{"formula": "amorphous Al2O3 with 7.2 OH/nm²", "case": "MoO2Cl2 adsorbed on a full inhibitor layer of 1,3-diisopropylimidazol-2-ylidene (bound by IiPr → IiPr*; 0.9 per nm²), 1.11 nm² supercell, gas pressure 10 Pa", "xc": "transition-state theory on rev-vdW-DF2//r2SCAN+rVV10", "remark": "not checked against measurements; one patch of a glass that a learned potential made; the slab has a lower form; with estimated vibrations", "log₁₀ of the equilibrium fractional surface coverage of the undissociated molecule at 400 °C, reactions excluded": -1.6}
{"formula": "bare Cu(111)", "case": "HfI4 adsorbed on a full inhibitor layer of butanethiol (bound by BuSH → C4H9S* + ½ H2; 6.1 per nm²), less one molecule per cell,, 1.48 nm² cell, gas at 10 Pa", "xc": "transition-state theory on optB88-vdW//r2SCAN+rVV10", "remark": "not checked against measurements; with estimated vibrations", "log₁₀ of the equilibrium fractional surface coverage of the undissociated molecule at 250 °C, reactions excluded": -7.0}
{"formula": "amorphous Si3N4 film surface with NH2 and NH site densities of 4.3 and 4.3 nm⁻², respectively", "case": "MoCl5 adsorbed on a full inhibitor layer of HCOOH (bound by HCOOH + NH2* → CHO2* + NH3; 4.3 per nm²), less one molecule per cell,, 1.16 nm² supercell, gas pressure 10 Pa", "xc": "transition-state theory on r2SCAN+rVV10", "remark": "not checked against measurements; one patch of a glass that a learned potential made; the slab has a lower form; with estimated vibrations", "log₁₀ of the equilibrium fractional surface coverage of the undissociated molecule at 400 °C, reactions excluded": -4.0}
{"formula": "a-WO3 with 4.1 OH/nm² (W native oxide model)", "case": "H2 adsorbed, 1.46 nm² supercell, gas pressure 10 Pa", "xc": "transition-state theory on HSE06-D3(BJ)//r2SCAN+rVV10", "remark": "not checked against measurements; one patch of a glass that a learned potential made", "log₁₀ of the equilibrium fractional surface coverage of the undissociated molecule at 250 °C, reactions excluded": -7.8}
{"formula": "amorphous SiO2 with 4.1 OH/nm²", "case": "NH3 adsorbed on a full inhibitor layer of acetic acid (bound by AcOH + OH* → C2H3O2* + H2O; 3.4 per nm²), 1.45 nm² supercell, gas pressure 10 Pa", "xc": "transition-state theory on HSE06-D3(BJ)//r2SCAN+rVV10", "remark": "r2SCAN+rVV10 missed its lab check on layers' densities and losses; one patch of a glass that a learned potential made; the slab has a lower form", "log₁₀ of the equilibrium fractional surface coverage of the undissociated molecule at 250 °C, reactions excluded": -7.1}
{"formula": "W(110) (clean surface)", "case": "MoCl5 adsorbed on a full inhibitor layer of 1,3-diisopropylimidazol-2-ylidene (bound by IiPr → C9H15N2* + ½ H2; 1.3 per nm²), 1.48 nm² supercell, gas pressure 10 Pa", "xc": "transition-state theory on optB88-vdW//r2SCAN+rVV10", "remark": "not checked against measurements; the inhibitors move aside, over an unknown barrier; with estimated vibrations", "log₁₀ of the equilibrium fractional surface coverage of the undissociated molecule at 400 °C, reactions excluded": 0.0}
{"formula": "bare Mo(110)", "case": "MoO2Cl2 adsorbed on a full inhibitor layer of butylamine (bound by BuNH2 → C4H10N* + ½ H2; 5.9 per nm²), 1.54 nm² cell, gas at 10 Pa", "xc": "transition-state theory on r2SCAN+rVV10", "remark": "not checked against measurements; it binds more strongly between the inhibitors; the adsorbed precursor is ionized, so this holds only at about one per cell; with estimated vibrations", "log₁₀ of the equilibrium fractional surface coverage of the undissociated molecule at 400 °C, reactions excluded": -7.9}
{"formula": "Ru(0001) (clean surface)", "case": "HfI4 adsorbed on a full inhibitor layer of bis(dimethylamino)dimethylsilane (bound by SiMe2(NMe2)2 → SiC6H17N2* + ½ H2; 1.9 per nm²), 1.57 nm² supercell, gas pressure 10 Pa", "xc": "transition-state theory on r2SCAN+rVV10", "remark": "not checked against measurements; it binds more strongly between the inhibitors; with estimated vibrations", "log₁₀ of the equilibrium fractional surface coverage of the undissociated molecule at 250 °C, reactions excluded": -10.1}